Simulation summary

At the r2SCAN on r2SCAN+rVV10 geometries level, a C atom (bonded to H and 2 C, and to La of the surface) of intact adsorbed hexafluoroacetylacetone (enol) on pristine (0001) facet of hexagonal-phase La$_2$O$_3$ (coverage 0.83 per nm²) shows an initial-state Bader charge of C (no core hole) of -0.02 e.
According to r2SCAN meta-GGA, a phosphorus atom occupying a silicon lattice site adjacent to a titanium atom occupying a silicon lattice site in 4H-SiC (4H polytype, charge +1, on the Si site with 4 C at 1.88 to 1.89 Å, atom: C with 1 P at 1.78 Å, 2 Si at 1.90 Å and 1 Ti at 2.05 Å, 1.8 Å from the defect) has a ground-state partial charge on carbon from Bader analysis of -2.34 e and a change in C Bader charge relative to the perfect crystal of 0.39 e.
At the r2SCAN on r2SCAN+rVV10 geometries level, a C atom (bonded to 3 H and Ga; C-Ga 2.00 Å; one of 2 alike) of intact adsorbed GaMe3 on AlN(10$\bar{1}$0) surface with every topmost Al capped by one NH$_2$ and every topmost N by one H (coverage 1.08 per nm²) shows an initial-state Bader charge of C (no core hole) of -0.39 e, a Bader atomic charge q(C) in the core-hole final state, hole charge counted of -1.20 e and a Bader electrons gained by the adsorbate upon core-hole creation (overestimates the charge transfer) of 0.12.
At the r2SCAN on r2SCAN+rVV10 geometries level, a C atom (in C2H5; bonded to 3 H and C) of the adsorbed product of the step GaEt3 → GaEt2* + Et* on bare monoclinic HfO2(-111) (coverage 0.76 per nm²) (remark: the product may have lower forms) shows an initial-state Bader charge of C (no core hole) of 0.02 e, a Bader atomic charge q(C) in the core-hole final state, hole charge counted of -1.07 e and a Bader electrons gained by the adsorbate upon core-hole creation (overestimates the charge transfer) of 0.19.